Computed values

PrRuSi2 (#11), (010) facet, 4.1 Å thick film / vdW-DF2 / density of states within about 0.2 eV of the Fermi level 1.885 states/eV per atom / spin polarisation near the Fermi level 58.25 % / largest spin moment on one atom 2.164 μB
ScOF (#70), neutral F vacancy (V_F), 48-site supercell / HSEsol / calculated widest gap near the Fermi level 4.479 eV / calculated gap between filled and empty levels 1.572 eV / net spin moment of the cell 1 μB / largest spin moment on one atom 0.106 μB
Rh4Cu (#166), (10-11) facet, 6.9 Å thick film / r²SCAN / work function 4.65 eV
TiPtAl (#194) / r²SCAN+SOC / density of states within about 0.4 eV of the Fermi level 0.684 states/eV per atom
Ge3Si3N8 (Cc) / LDA / volume 11.1 Å³/atom
BaPtSnGe2 (#107), neutral O interstitial (O_i), 25-site supercell / LDA / density of states within about 0.4 eV of the Fermi level 0.359 states/eV per atom
WGe2 (#62), (001) facet, 8.5 Å thick film / r²SCAN / calculated band gap 0.00 eV
Ag2RhAu (#65) / MVS / magnetic moment 0.22 μB/atom
Sc2Pd8Te (#123), Se on the Te site (Se_Te), 1 of 4 replaced / r²SCAN / lattice constant a 4.028 Å / lattice constant c 11.24 Å / mean distance from the doped site to its 8 nearest neighbours 2.618 Å / change in volume per atom -0.844 %
ZnAl (#123) / SOGGA (remark: doubtful: it includes the strain energy of another functional's geometry) / formation energy 0.03 eV/atom
Rb3PdF5 (#127), Br on the F site (Br_F) (next to 4 Rb), 1 of 20 replaced / HSE06 (remark: doubtful: it includes the strain energy of another functional's geometry) / substitution energy 1.92 eV
CoNiCuAl3 (#99), Au on the Ni site (Au_Ni), 1 of 4 replaced / PBEsol / density of states within about 0.4 eV of the Fermi level 0.342 states/eV per atom / spin polarisation near the Fermi level 1.79 % / net spin moment of the cell 1.746 μB / largest spin moment on one atom 0.504 μB
CaLaAgTe3 (#11) / HISS+SOC / calculated band gap 1.14 eV
KPb2C2O6F (#194), sheet, number of layers: 1 / r²SCAN+rVV10 / ionization potential 5.47 eV
Ti4Co7Ge6 (#229), Re on the Ti site (Re_Ti), 1 of 8 replaced / vdW-DF3-opt2 / substitution energy 2.85 eV
SiGe (#91), P on the Si site (P_Si), 1 of 32 replaced / TM / calculated widest gap near the Fermi level 0.405 eV / calculated gap between filled and empty levels 0.000 eV [observed: Si0.5Ge0.5 (alloy, amorphous): optical gap = 1.43 eV (film, hydrogenated a-Si,Ge:H, about 50 at.% Ge, magnetron sputtered, Tauc plot)]
Mg2Al2S3Te2 (#164) / LDA / calculated smallest direct gap 2.569 eV
Mg5Pd4Sn (#123), (110) facet, 4.4 Å thick film / BEEF-vdW / density of states within about 0.2 eV of the Fermi level 0.362 states/eV per atom
CrWB2 (#109) / r²SCAN / volume 9.4 Å³/atom
HfTiSnS6 (#8) / rVV10 / formation energy -1.17 eV/atom
Ti10Ga6N (#162), Al on the Ga site (Al_Ga), 16.7% Al-doped / r²SCAN / lattice constant a 7.586 Å / lattice constant c 5.257 Å / mean distance from the doped site to its 12 nearest neighbours 2.844 Å / change in volume per atom 0.556 %
TaNb4TiC3 (Cm), neutral C vacancy (next to 4 Nb and 2 Ti), 36-atom cell, from the pure elements / PBEsol / formation energy 2.77 eV
MoWPt2 (#12) / AM05 (remark: doubtful: it includes the strain energy of another functional's geometry) / formation energy -0.31 eV/atom
CsAgRuBr5Cl (#1) / PET-OMat-S (machine-learned potential) / bulk modulus 10 GPa
LiCaGaF6 (#149) / PET-MAD-S 1.6+D3(BJ) (machine-learned potential) / lowest optical phonon at the zone centre (negative if imaginary) 137.0 cm⁻¹
MgCd5S2Te4 (#156), Sb on the Te site (Sb_Te) (site 3 of 4), 1 of 12 replaced / r²SCAN (remark: doubtful: the moment doesn't fit the electron count, so bands are partly filled on this k-mesh) / calculated widest gap near the Fermi level 0.310 eV / calculated gap between filled and empty levels 0.000 eV
Mg3ZnO4 (#44), (100) facet, 8.7 Å thick film / PBEsol+D3(BJ)+U (remark: doubtful: it includes the strain energy of another functional's geometry) / surface energy 1.63 J/m2
Ca3EuP2Br2 (#6) / PBEsol / largest spin moment on one atom 6.571 μB / energy of mixing from Eu2PBr and Ca2PBr in the R-3m structure 10.10 meV/atom
La2IrPd (#11), (010) facet, 8.7 Å thick film / r²SCAN (remark: doubtful: it includes the strain energy of another functional's geometry) / surface energy 1.11 J/m2
ZrNb2CN2 (#164), (10-10) facet, 10.9 Å thick film / HSE06 (remark: doubtful: it includes the strain energy of another functional's geometry) / surface energy 2.27 J/m2
Hf2ZrS4Se2 (P3m1), Br substituting for Se (next to 3 Hf), 1 in 8 / r²SCAN+rVV10 (remark: doubtful) / net spin moment of the cell 0.213 μB / largest spin moment on one atom 0.026 μB
Rh18BiP11 (#5) / r²SCAN / density of states within about 0.4 eV of the Fermi level 0.389 states/eV per atom